Y<sub>2</sub>MoO<sub>2</sub> (I4/mmm, no. 139) by GGA-PBEsol -> formation energy -1.68 eV per atom